DFT results

Q: What does r²SCAN+rVV10 give for thallium gold iodide (TlAuI3) (space group No. 12)?
A: The net spin moment is 0.00 μB per atom.

Task: estimate the r²SCAN+D4 result for Hg(CN)2 (space group I-42d).
Answer: net spin moment 0.00 μB per atom

Task: estimate the r2SCAN result for BaCdZn intermetallic (space group No. 194).
Answer: net spin moment 0.00 μB per atom

Q: What does r²SCAN+rVV10 give for calcium manganese selenide (Ca4MnSe5) (space group No. 166)?
A: The net spin moment is 0.00 μB per atom.

Task: estimate the r²SCAN+rVV10 result for Cs2KBiCl6 (space group P42/m).
Answer: net spin moment 0.00 μB per atom

Task: estimate the r²SCAN+rVV10 result for cesium ytterbium iodide (CsYb2I5) (space group No. 140).
Answer: net spin moment 0.00 μB per atom

Task: estimate the PBE result for α-Ga-type boron.
Answer: net spin moment 0.00 μB per atom

Task: estimate the r2SCAN result for Ti2HgCBi2 (space group No. 194).
Answer: net spin moment 0.00 μB per atom

Q: What does PBE give for trimanganese silicide (Mn3Si) (space group No. 194)?
A: The net spin moment is 0.00 μB per atom.

Q: What does r2SCAN give for silver ruthenium oxide (AgRuO3) (space group No. 167)?
A: The net spin moment is 0.00 μB per atom.

Task: estimate the r2SCAN result for copper manganese antimonide (MnCuSb) (space group No. 129).
Answer: net spin moment 0.00 μB per atom

Task: estimate the r2SCAN result for Mn3Ni8Cu2Ga3 intermetallic (space group No. 123).
Answer: net spin moment 0.90 μB per atom